DFT results

Task: estimate the r2SCAN result for InAuTi4N2 (space group P-6m2).
Answer: titanium 3d density of states at the Fermi energy per eV per titanium atom 0.86, gold 5d density of states at the Fermi energy per eV per gold atom 0.21, indium 5s density of states at the Fermi energy per eV per indium atom 0.012, indium 5p density of states at the Fermi energy per eV per indium atom 0.14 and nitrogen 2p density of states at the Fermi energy per eV per nitrogen atom 0.051